r²SCAN+rVV10 run on polar orthorhombic Hf₀.₅Zr₀.₅O₂ (space group Pca2₁), (111) film, εxx = εyy = -1%, single SQS cell (Hf₁₆Zr₁₆O₆₄) finished: mean Bader charge of Hf = 2.73 e, mean Bader charge of Zr = 2.69 e, mean Bader charge of O = -1.36 e
r²SCAN+rVV10 run on tetragonal P42/nmc phase of Hf₀.₅Zr₀.₅O₂ with 1.56% of the O sublattice left vacant without charge compensation, in-plane cell vectors of the polar phase's (111) plane scaled by -2% biaxial strain, own orientation of lowest energy, one special quasi-random Hf₁₆Zr₁₆O₆₃ cell (remark: the tetragonal cell is distorted, and is tetragonal only on average) finished: mean Bader charge of Hf = 2.73 e, mean Bader charge of Zr = 2.61 e, mean Bader charge of O = -1.36 e
r²SCAN+rVV10 run on N-doped m-HfO₂ (P21/c), 3.12% of anion sites substituted, with 1.56% compensating O vacancies, lattice-matched to the (001) plane of the polar phase at +2% biaxial strain, in its own lowest-energy orientation, Hf₃₂O₆₁N₂ supercell finished: mean Bader charge of Hf = 2.71 e, mean Bader charge of N = -1.76 e, mean Bader charge of O = -1.36 e
r²SCAN+rVV10 run on oxygen-deficient m-HfO₂, S.G. P21/c, 3.12% of the oxygen sublattice vacant without charge compensation, lattice-matched to the (001) plane of the polar phase at 0% biaxial strain, in its own lowest-energy orientation, Hf₃₂O₆₂ supercell finished: mean Bader charge of Hf = 2.64 e, mean Bader charge of O = -1.36 e
r²SCAN+rVV10 run on polar orthorhombic (Pca21) HfO2, (011) film at +3% biaxial strain finished: mean Bader charge of Hf = 2.73 e, mean Bader charge of O = -1.37 e
r²SCAN+rVV10 run on tetragonal (P42/nmc) Hf0.5Zr0.5O2 with N on 6.25% of the anion sites and compensating vacancies on 3.12% of the O sites, stress-free, one quasi-random Hf16Zr16O58N4 cell finished: mean Bader charge of Hf = 2.72 e, mean Bader charge of Zr = 2.66 e, mean Bader charge of O = -1.36 e, mean Bader charge of N = -1.77 e
r²SCAN+rVV10 run on monoclinic (P21/c) Hf0.75Zr0.25O2 with uncompensated vacancies on 4.69% of the O sites, stress-free, one quasi-random Hf24Zr8O61 cell finished: mean Bader charge of Hf = 2.68 e, mean Bader charge of Zr = 2.34 e, mean Bader charge of O = -1.36 e
DFT-r2SCAN run on hafnium boride (HfB₂) in #191 finished: mean Bader charge of Hf = 1.69 e, mean Bader charge of B = -0.85 e
r²SCAN+rVV10 run on polar orthorhombic (Pca21) Hf0.25Zr0.75O2 with uncompensated vacancies on 6.25% of the O sites, stress-free, one quasi-random Zr24Hf8O60 cell finished: mean Bader charge of Hf = 2.71 e, mean Bader charge of Zr = 2.49 e, mean Bader charge of O = -1.36 e